First-principles data

Measurements on ZnTe (F-43m) at ambient pressure find a density of 5.72 g/cm³. When ZnTe in P6_3/mmc (at p = 4 GPa) is calculated with DFT (PBEsol), the lattice constant a is 4.417 Å, the lattice constant c is 6.115 Å, the density is 6.202 g/cm³, the mean distance to the nearest neighbour is 2.550 Å, the shortest distance from Te to its first shell of neighbours is 2.550 Å and the longest distance from Te to its first shell of neighbours is 2.550 Å.
When GeSi8C in R3m (uniaxially strained by -3% along [11-20]) is calculated with r2SCAN meta-GGA, the lattice constant a is 3.727 Å, the lattice constant c is 46.02 Å, the density is 2.841 g/cm³, the mean distance to the nearest neighbour is 2.200 Å, the shortest distance from C to its first shell of neighbours is 1.901 Å and the longest distance from C to its first shell of neighbours is 1.901 Å.
We ran DFT (PBEsol) on Fe2CoNi5 in Pmmm (uniaxially strained by +2.4% along [001]) and found that its lattice constant a is 3.429 Å, its lattice constant b is 3.507 Å, its lattice constant c is 7.088 Å, its density is 9.042 g/cm³, its mean distance to the nearest neighbour is 2.452 Å and its shortest distance from Co to its first shell of neighbours is 2.452 Å.
We ran r2SCAN+D3(BJ) on C9H5N in P-1 and found that its lattice constant a is 3.759 Å, its lattice constant b is 8.778 Å, its lattice constant c is 10.18 Å, its density is 1.300 g/cm³, its mean distance to the nearest neighbour is 1.147 Å and its shortest distance from H to its first shell of neighbours is 1.081 Å.
When NaFe2BiO6 in R3 (no spin) is calculated with r2SCAN meta-GGA, the lattice constant a is 5.253 Å, the lattice constant c is 12.75 Å, the density is 7.185 g/cm³ and the mean distance to the nearest neighbour is 1.940 Å.
We ran r2SCAN meta-GGA on Zr5Ru4Co in P4/mmm and found that its lattice constant a is 3.254 Å, its lattice constant c is 16.09 Å, its density is 8.963 g/cm³, its mean distance to the nearest neighbour is 2.800 Å, its shortest distance from Zr to its first shell of neighbours is 2.767 Å and its longest distance from Zr to its first shell of neighbours is 3.254 Å.
We ran r2SCAN meta-GGA on Ta2NbSiC4 in P3m1 and found that its lattice constant a is 3.297 Å, its lattice constant c is 11.21 Å, its density is 8.349 g/cm³ and its mean distance to the nearest neighbour is 2.011 Å.
We ran r2SCAN meta-GGA on Li4IrO4 in I4/m (remark: not the ground state) and found that its lattice constant a is 7.220 Å, its density is 5.033 g/cm³ and its mean distance to the nearest neighbour is 1.925 Å.